Simulation summary

DD-PBE0 on HSE06 geometries gives the (Si<sub>Al</sub> + Cl<sub>O</sub>) complex in alpha-aluminum(III) oxide (space group R-3c) (charge -1, spin 1/2, about C1 symmetry, nucleus: Cl with 3 Al at 2.13 to 2.22 Å, part of the defect, 2.71 Å from the atom with the most spin) (remark: the isotropic part lacks core polarization) a ³⁵Cl isotropic hyperfine coupling constant of 45.5 MHz and an anisotropic ³⁵Cl hyperfine parameter b (A∥ = a + 2b) of 4.54 MHz.